crystal  symmetry  method  directionally averaged hole effective mass (harmonic mean) [m_0]
ordered Hg0.5Zn0.5S  No. 156  PBEsol+D3(BJ)  0.164